YZnSn2 (P4/nmm), -0.5% biaxial strain in the (001) plane by r2SCAN => volume per atom 23.1 A^3/atom